First-principles data

When P2S7 in P21/c is calculated with r²SCAN+rVV10, the V/N is 25 Å³ per atom.
We ran r²SCAN on AgRu2Ge in Fm-3m, no. 225 and found that its ρ is 11.00 g/cc, its signed distance to the hull of all other phases (positive above) is 427 meV atom⁻¹, its cohesive energy is 4.54 eV atom⁻¹ and its total DOS at the Fermi energy is 0.91 per eV per atom.
We ran the learned potential PET-MAD, at its own relaxed structure and not DFT's on Al2CaS4 in Cccm, no. 66 and found that its equilibrium volume predicted by a machine-learned interatomic potential is 22.06 Å³ per atom, its E_f (MLIP energies, MLIP-relaxed geometries) is -1.619 eV atom⁻¹ and its ML-potential decomposition energy (negative if stable, all structures relaxed with the same potential) is 19 meV atom⁻¹.
We ran r²SCAN on Mn4Y2C5 in C2/m, no. 12 and found that its formation enthalpy is -0.2 eV atom⁻¹.
We ran r²SCAN+rVV10 on GaHg5P2O in Pna21, no. 33 and found that its magnetic moment per atom is 0.0 μB per atom.
We ran r²SCAN on Mg3SbN in P63/mmc, no. 194 and found that its modulus of rigidity (G) is 58 GPa and its Young modulus is 141 GPa.
We ran r²SCAN on W7Mo8Co in Pm-3m and found that its modulus of rigidity (G) is 134 GPa and its Young modulus is 347 GPa.
When CuPd4V2 in Immm, no. 71 is calculated with r²SCAN, the bulk elastic modulus is 174 GPa.
We ran r²SCAN on RuInSrO5 in P-1, no. 2 and found that its magnetic moment per atom is 0.0 μB per atom.
When InCoF7 in C2221, no. 20 is calculated with r²SCAN+U+rVV10, the formation enthalpy is -2.2 eV atom⁻¹.
We ran r²SCAN on Ru3MnSi4 in P21, no. 4 and found that its bulk elastic modulus is 205 GPa.
When Co3Cr2H6 in C2/m, no. 12 is calculated with r²SCAN, the ρ is 6.35 g/cc, the signed distance to the hull of all other phases (positive above) is 113 meV atom⁻¹, the cohesive energy is 3.09 eV atom⁻¹ and the total DOS at the Fermi energy is 0.27 per eV per atom.